First-principles data

According to r²SCAN, Sc2WB3(100) (space group Cmcm) has a surface formation energy of 2.26 J/m^2.
According to r²SCAN, PdPt4 (space group R-3m) (remark: the magnetic order is undecided) has a magnetization M of 0.29 μ_B/atom.
At the r²SCAN level, ordered Cs0.5Li0.5CaTcO5 (space group P4/nmm) shows a magnetization M of 0.00 μ_B/atom.
At the r²SCAN level, Hf3TaC4(100) (space group Pm-3m) (slab: large) shows an adsorption energy E_ads of H at the r2SCAN level of -0.23 eV.
According to PBEsol, an isolated Cu solute atom in WRe4C3 (space group P-6m2) has an E_sol(Cu) of 2.79 eV, a Cu solution enthalpy at saturation of 2.79 eV, a misfit volume of Cu of -1.1 Å³ and a change in heat of solution ΔH_sol on going from the elemental reference to saturation of 0.00 eV.
At the PBEsol level, the (110) surface of LiZrIrSi (space group F-43m) shows a surface formation energy of 1.92 J/m^2.
At the r2SCAN+rVV10 level, zirconium tungstate(001) (space group C2) shows a VBM depth below vacuum (semi-local functional) of 9.02 eV and an electron affinity χ from a semilocal functional of 7.28 eV.
At the r²SCAN level, Ru5ZnAl7 (space group P4/nmm) shows a cell volume per atom of 13.6 Å3/atom.
At the r²SCAN level, AgNi2AlO6(001) (space group C2/m) (treated as non-magnetic) shows a surface formation energy of 0.58 J/m^2.
According to r2SCAN+rVV10, (NH4)3RbSn4Cl12 (space group P1) has an E_f of -0.99 eV/atom.
At the r²SCAN level, Ca2Sc5O9(10-2) (space group C2/m) shows a surface formation energy of 1.34 J/m^2.
According to HSE06, Y7As3Se6 (space group P-31m) has a calculated band gap E_g of 0.96 eV.
According to r²SCAN, Zr2CSb2 (space group P-3m1) has a bulk modulus K of 46 GPa.
At the r²SCAN level, TiPd4Zn3(001) (space group P21/m) shows a workfunction of 4.70 eV.
According to r²SCAN, K3TlTiO2F4 (space group I4mm) has a high-frequency dielectric constant ε_∞ (r2SCAN) of 3.36.
According to r²SCAN, Zr36Au16C18PS (space group Pm) has an E_f of -0.81 eV/atom.
According to r²SCAN, Zn2Sn2As3N (space group C2) has a G of 40 GPa and a Young's modulus of elasticity of 101 GPa.
According to r²SCAN, TbCu4Ag(331) (space group F-43m) has a surface formation energy of 1.62 J/m^2.
At the r²SCAN level, Ba3Y2O5F2 (space group I4/mmm) shows a crystal density of 5.40 g/cm³, an energy relative to competing phases of 21 meV per atom and a cohesive energy (E_coh) of 6.10 eV/atom.
At the HSE06 level, BaAu2O4 (space group I41/a) shows a calculated minimum direct energy gap of 3.12 eV and a calculated fundamental gap including spin–orbit effects of 3.02 eV.
According to G0W0@r2SCAN, BiGa3O6F2 (space group Cmmm) has a calculated E_g^G₀W₀ of 2.45 eV.
According to r²SCAN, AgAsO3 (space group Fd-3m) has a crystal density of 6.79 g/cm³, an energy relative to competing phases of 67 meV per atom and a cohesive energy (E_coh) of 3.77 eV/atom.
According to r2SCAN+rVV10, BaHgTe2 (space group Pca21) has a calculated band gap E_g of 1.94 eV.
According to r2SCAN+rVV10, Nb3S4(110) (space group Pnnm) has a surface formation energy of 1.44 J/m^2.